Relaxed structures from a DFT study of atomic Br adsorbed on Si-terminated tetragonal WSi2(112) precovered with 14.5 Si per nm²

They can include metastable forms and reference structures, such as a clean host or a free molecule. Learned potentials proposed many of the starting structures, and made any amorphous part.

A slab (BrSi78W24), relaxed in rev-vdW-DF2 with the first 48 atoms held:
103
Lattice="12.8777 0 0 -3.2607 9.6582 0 0 0 27.5" pbc="T T F"
Si 3.079 3.092 6
Si 9.518 3.092 6
Si -0.154 6.311 6
Si 6.285 6.311 6
Si 3.051 9.531 6
Si 9.49 9.531 6
Si 5.51 2.3 6.67
Si 11.949 2.3 6.67
Si 2.276 5.519 6.67
Si 8.715 5.519 6.67
Si -0.957 8.739 6.67
Si 5.482 8.739 6.67
W 1.479 1.485 7.322
W 7.918 1.485 7.322
W 4.685 4.705 7.322
W 11.124 4.705 7.322
W 1.451 7.924 7.322
W 7.89 7.924 7.322
Si 3.887 0.671 7.973
Si 10.326 0.671 7.973
Si 0.654 3.89 7.973
Si 7.093 3.89 7.973
Si 3.86 7.109 7.973
Si 10.299 7.109 7.973
Si 3.085 3.098 8.643
Si 9.524 3.098 8.643
Si -0.148 6.317 8.643
Si 6.29 6.317 8.643
Si 3.057 9.537 8.643
Si 9.496 9.537 8.643
W 5.493 2.283 9.294
W 11.932 2.283 9.294
W 2.26 5.503 9.294
W 8.699 5.503 9.294
W -0.973 8.722 9.294
W 5.465 8.722 9.294
Si 1.462 1.468 9.946
Si 7.901 1.468 9.946
Si 4.668 4.688 9.946
Si 11.107 4.688 9.946
Si 1.435 7.907 9.946
Si 7.874 7.907 9.946
Si 3.893 0.676 10.616
Si 10.332 0.676 10.616
Si 0.66 3.896 10.616
Si 7.099 3.896 10.616
Si 3.866 7.115 10.616
Si 10.304 7.115 10.616
W 9.486 9.535 11.238
W 3.087 3.092 11.328
W 9.515 3.083 11.26
W -0.162 6.327 11.292
W 6.284 6.314 11.332
W 3.041 9.514 11.307
Si 5.505 2.255 11.893
Si 11.921 2.288 11.902
Si 2.264 5.5 11.926
Si 8.714 5.501 11.888
Si -1.029 8.743 11.93
Si 5.469 8.711 11.918
Si 1.441 1.473 12.58
Si 4.691 4.709 12.629
Si 7.948 8 12.557
Si 7.928 1.457 12.675
Si 11.101 4.685 12.651
Si 1.426 7.934 12.675
W 10.355 0.698 13.231
W 0.649 3.931 13.211
W 7.136 3.862 13.19
W 3.861 0.699 13.268
W 3.848 7.116 13.313
W 10.302 7.097 13.264
Si 9.564 3.117 13.848
Si -0.227 6.285 13.836
Si 6.332 6.231 13.927
Si 3.008 9.506 13.929
Si 2.959 3.054 13.971
Si -0.491 1.841 14.397
Si 5.439 2.542 14.482
Si 8.684 5.511 14.482
Si -1.018 8.706 14.54
Si 5.374 9.065 14.488
Si 2.007 5.844 14.587
Si 8.779 8.707 14.795
Si 2.702 1.282 15.637
Si -0.555 4.056 15.613
Si 4.799 5.983 15.701
Si 9.669 1.452 15.795
Si 7.771 3.267 15.789
Si 10.801 5.982 15.806
Si 4.919 0.382 15.998
Si 3.851 3.816 16.143
Si 7.189 7.222 16.055
Si 3.497 7.912 16.068
Si 0.424 0.598 16.168
Si -0.578 7.68 16.648
Si 1.588 4.541 16.709
Si 8.629 5.374 16.911
Si 5.554 8.95 16.889
Si 11.674 2.194 17.02
Si 5.696 2.463 16.95
Si 1.589 6.816 16.981
Br -1.276 8.578 18.639

A slab (BrSi78W24), relaxed in rev-vdW-DF2 with the first 48 atoms held:
103
Lattice="12.8777 0 0 -3.2607 9.6582 0 0 0 27.5" pbc="T T F"
Si 3.079 3.092 6
Si 9.518 3.092 6
Si -0.154 6.311 6
Si 6.285 6.311 6
Si 3.051 9.531 6
Si 9.49 9.531 6
Si 5.51 2.3 6.67
Si 11.949 2.3 6.67
Si 2.276 5.519 6.67
Si 8.715 5.519 6.67
Si -0.957 8.739 6.67
Si 5.482 8.739 6.67
W 1.479 1.485 7.322
W 7.918 1.485 7.322
W 4.685 4.705 7.322
W 11.124 4.705 7.322
W 1.451 7.924 7.322
W 7.89 7.924 7.322
Si 3.887 0.671 7.973
Si 10.326 0.671 7.973
Si 0.654 3.89 7.973
Si 7.093 3.89 7.973
Si 3.86 7.109 7.973
Si 10.299 7.109 7.973
Si 3.085 3.098 8.643
Si 9.524 3.098 8.643
Si -0.148 6.317 8.643
Si 6.29 6.317 8.643
Si 3.057 9.537 8.643
Si 9.496 9.537 8.643
W 5.493 2.283 9.294
W 11.932 2.283 9.294
W 2.26 5.503 9.294
W 8.699 5.503 9.294
W -0.973 8.722 9.294
W 5.465 8.722 9.294
Si 1.462 1.468 9.946
Si 7.901 1.468 9.946
Si 4.668 4.688 9.946
Si 11.107 4.688 9.946
Si 1.435 7.907 9.946
Si 7.874 7.907 9.946
Si 3.893 0.676 10.616
Si 10.332 0.676 10.616
Si 0.66 3.896 10.616
Si 7.099 3.896 10.616
Si 3.866 7.115 10.616
Si 10.304 7.115 10.616
W 9.49 9.532 11.227
W 3.081 3.09 11.327
W 9.515 3.079 11.258
W -0.153 6.325 11.277
W 6.284 6.319 11.324
W 3.041 9.52 11.319
Si 5.507 2.26 11.906
Si 11.927 2.279 11.909
Si 2.259 5.504 11.915
Si 8.721 5.502 11.883
Si -1.026 8.748 11.932
Si 5.469 8.717 11.917
Si 1.438 1.464 12.618
Si 4.694 4.712 12.636
Si 11.107 4.677 12.648
Si 7.959 7.995 12.56
Si 7.917 1.459 12.707
Si 1.428 7.935 12.701
W 10.37 0.701 13.221
W 0.648 3.912 13.187
W 7.143 3.883 13.188
W 10.323 7.093 13.22
W 3.866 0.71 13.286
W 3.86 7.117 13.32
Si 9.571 3.118 13.85
Si -0.192 6.265 13.83
Si 6.37 6.255 13.917
Si 2.973 3.155 13.984
Si 3.011 9.532 13.97
Si -0.513 1.866 14.455
Si 5.399 2.638 14.492
Si 8.749 5.508 14.477
Si 2.114 5.671 14.547
Si -0.865 8.579 14.522
Si 5.404 9.044 14.482
Si 8.89 8.797 14.725
Si 2.646 1.369 15.597
Si -0.345 4.237 15.697
Si 4.874 5.936 15.701
Si 9.711 1.476 15.802
Si 7.781 3.287 15.794
Si -2.044 6.093 15.809
Si 4.788 0.429 16.028
Si 7.27 7.255 16.006
Si 3.626 7.85 16.061
Si 0.537 0.476 16.342
Si 3.725 3.896 16.301
Si 1.628 5.241 16.829
Si 11.794 2.235 16.907
Si 5.655 2.494 16.92
Si 8.662 5.395 16.902
Si -1.038 8.101 16.856
Si 5.641 8.952 16.889
Si 1.434 7.739 17.134
Br 2.042 8.46 19.211
